Simulation summary

cleavage of the Si–N bond of the silicon nitride cluster model Si(OH)<sub>3</sub>-NHSiH<sub>3</sub> by HF in aqueous solution, microsolvated by 3 extra waters, 1 mol/L etchant, associative route by PBE0-D3(BJ)/SMD//B3LYP-D4 (remark: this method missed its lab check; ωB97M-V's Si-N barriers are far below those from measured etch rates) => Gibbs energy of activation at 25 °C taken as the largest increase from the reactants or any preceding minimum 49.4 kJ mol⁻¹, common logarithm of the transition-state theory (TST) rate per bond per second in 1 molar etchant at 25 °C 4.1
the aqueous cleavage of the Si-N bond of Si(NHSiH3)2(NH2)-NH2 (a cluster model of silicon nitride) by water, 3 further explicit waters, in pure water, an alternative to the lowest path found, associative path by r2SCAN-D4/SMD//B3LYP-D4 (remark: this method missed its lab check; ωB97M-V's Si-N barriers are far below those from measured etch rates) => Gibbs energy of activation at 25 °C taken as the largest increase from the reactants or any preceding minimum 69.8 kJ mol⁻¹
the aqueous cleavage of the In-N bond of [In(OH)3-NH2]⁻ (a cluster model of InN in an alkali) by H2O2 (keeping its O-O bond), 3 further explicit waters, etchant at 1 mol/L, a path on which the metal first binds the new group by PBE0-D3(BJ)/SMD//B3LYP-D4 (remark: this method missed its lab check; the metal has fewer neighbors than in many solids, so may react far more easily than its film; the metal may hold too few waters; ωB97M-V's barriers on metals are below measured ones) => Gibbs energy of activation at 25 °C taken as the largest increase from the reactants or any preceding minimum 34.0 kJ mol⁻¹, common logarithm of the transition-state theory (TST) rate per bond per second in 1 molar etchant at 25 °C 6.8
breaking of the B-F bond on acid hydrolysis of the [B(OH)<sub>3</sub>-F]⁻ anion by H<sub>3</sub>O⁺ in water, 3 extra explicit H2O, [etchant] = 1 M, dissociative mechanism by PBE0-D3(BJ)/SMD//B3LYP-D4 (remark: this method missed its lab check) => Gibbs energy of activation at 25 °C taken as the largest increase from the reactants or any preceding minimum 41.1 kJ mol⁻¹, common logarithm of the transition-state theory (TST) rate per bond per second in 1 molar etchant at 25 °C 5.6
the aqueous cleavage of the Sn-O bond of Sn(OH)3-OIn(OH)2(H2O) (a cluster model of an oxide of In, Ga, Zn or Sn, such as IGZO or ITO) by F⁻, 3 further explicit waters, etchant at 1 mol/L, a path on which the metal first binds the new group by ωB97M-V/SMD//B3LYP-D4 (remark: this method missed its lab check; the metal has fewer neighbors than in many solids, so may react far more easily than its film; the metal may hold too few waters; ωB97M-V's barriers on metals are below measured ones; forms with a further bridge, which can be much lower, were left out) => Gibbs energy of activation at 25 °C taken as the largest increase from the reactants or any preceding minimum 41.0 kJ mol⁻¹, common logarithm of the transition-state theory (TST) rate per bond per second in 1 molar etchant at 25 °C 5.6
the aqueous cleavage of the Si-C bond of Si(OH)3-C≡CH (a cluster model of a low-k film, as made or after a plasma) by water, 3 further explicit waters, in pure water, an alternative to the lowest path found, associative path by PBE0-D3(BJ)/SMD//B3LYP-D4 (remark: this method missed its lab check) => Gibbs energy of activation at 25 °C taken as the largest increase from the reactants or any preceding minimum 104.3 kJ mol⁻¹
Ge-O bond breaking by acid hydrolysis (H<sub>3</sub>O⁺, aqueous) in the GeCl<sub>2</sub>(OH)-OGeH<sub>3</sub> cluster model of GeO<sub>2</sub>, microsolvated by 3 extra waters, 1 mol/L etchant, associative route by LC-ωPBE-D3(BJ)/SMD//B3LYP-D4 (remark: this method missed its lab check) => Gibbs energy of activation at 25 °C taken as the largest increase from the reactants or any preceding minimum 62.5 kJ mol⁻¹, common logarithm of the transition-state theory (TST) rate per bond per second in 1 molar etchant at 25 °C 1.8
the aqueous oxidation of the Si-Si bond of Si(OH)F2-SiH3 (a cluster model of silicon) by HO2⁻, 3 further explicit waters, etchant at 1 mol/L, multistep oxidation by ωB97M-V/C-PCM//B3LYP-D4 (remark: this method missed its lab check) => Gibbs energy of activation at 25 °C taken as the largest increase from the reactants or any preceding minimum 34.3 kJ mol⁻¹, common logarithm of the transition-state theory (TST) rate per bond per second in 1 molar etchant at 25 °C 6.8